First-principles data

| formula | space group | method | result |
|---|---|---|---|
| Al1 Br1 Lu2 O4 | Cmcm | PBE | density 7.53 g/cm³; energy above competing phases 101 meV/atom; cohesive energy 6.22 eV/atom |
| B4 Ir6 Lu1 Sc1 | P6/mmm | r2SCAN | bulk modulus 271 GPa |
| Ge1 Mn2 Rh3 | I4/mmm | r²SCAN+rVV10 | net moment 1.52 μB per atom |
| C1 F2 N1 Sc3 | P2/m | HSE06 | theoretical least direct gap 0.85 eV |
| Pt1 Sc4 Te5 | C2/m | optB86b-vdW | net moment 0.00 μB per atom |
| Cd2 Cl7 Na3 | R-3m | HSE06 | theoretical band gap 4.18 eV |
| Ag1 C3 K3 N3 | P-1 | r2SCAN | energy of formation -0.17 eV per atom |
| Co1 O3 Rb2 | C2/m | r²SCAN+U | volume 19.1 Å³ per atom |